First-principles data

Q: What does RS-DDH give for C24H16F4I2N2 in P-1 (+2.4% uniaxial strain along [010])?
A: The calculated smallest direct gap is 5.356 eV.

Q: What does PBEsol give for RbK2Cu3P2 in R-3m?
A: The calculated smallest direct gap is 1.199 eV.

Q: What does r²SCAN give for ZnHfO3 in R-3c, no. 167?
A: The calculated smallest direct gap is 4.202 eV.

Q: What does HSE06+D3(BJ) give for In2Se5 in Cc, no. 9?
A: The calculated smallest direct gap is 2.006 eV.

Q: What does evGW@r2SCAN give for C3H12InN in R3m, no. 160 (at 3 GPa)?
A: The calculated smallest direct gap is 8.548 eV.

Task: estimate the HSE06 result for NaNbWO6 in P-421m, no. 113 (+1% biaxial strain in the (001) plane).
Answer: calculated smallest direct gap 3.921 eV, energy relative to the unstrained cell 2.026 meV/atom and mean in-plane stress, positive in tension 2.874 GPa

Q: What does HSE06 give for Cu3AgZn2Si2Te8 in C2, no. 5 (+1% biaxial strain in the (010) plane, other dimensions held)?
A: The calculated smallest direct gap is 0.967 eV and the median energy of the optical transitions is 4.360 eV.

Task: estimate the HSE06 result for Hf3ZrO8 in Amm2 (+3% biaxial strain in the (001) plane, other dimensions held).
Answer: calculated smallest direct gap 5.686 eV

Task: estimate the HSE06+D3 result for SrBi2O4 in C2/m, no. 12 (-2% biaxial strain in the (100) plane).
Answer: calculated smallest direct gap 4.033 eV, energy relative to the unstrained cell 4.925 meV/atom and mean in-plane stress, positive in tension -1.744 GPa

Q: What does HSE06 give for rock-salt CdO (-1.5% uniaxial strain along [001])?
A: The calculated smallest direct gap is 2.170 eV, the energy relative to the unstrained cell is 1.413 meV/atom and the uniaxial stress, positive in tension is -2.216 GPa.
Experiment gives CdO (Fm-3m) a smallest direct gap of 2.29 eV (polycrystal, optical, degenerate n-type, annealed at 1000 C, Burstein-shifted, photocurrent spectroscopy).

Task: estimate the LDA result for SO2 in Aea2, no. 41 (+2% uniaxial strain along [010]).
Answer: calculated smallest direct gap 3.447 eV

Q: What does HSE06 give for FeGa2 in Fddd, no. 70?
A: The calculated smallest direct gap is 1.137 eV.

Q: What does MN12-SX give for inverse perovskite Sr3GeO in Pnma, no. 62 (at 4 GPa)?
A: The calculated smallest direct gap is 0.671 eV and the median energy of the optical transitions is 2.841 eV.

Q: What does HSE06+D3 give for TiP2O6F2 in P-3m1?
A: The calculated smallest direct gap is 4.128 eV and the hole mass (harmonic mean over directions) is 1.835 m_e.

Q: What does WC give for PbZrF6 in Cmme, no. 67?
A: The calculated smallest direct gap is 5.037 eV.

Task: estimate the HSE06 result for ilmenite CdSnO3 (-1.2% uniaxial strain along [1-100]).
Answer: calculated smallest direct gap 2.900 eV, energy relative to the unstrained cell 1.069 meV/atom and uniaxial stress, positive in tension -2.188 GPa
In the lab, unstrained CdSnO3 (ilmenite, R-3) shows a band gap of 3.07 eV.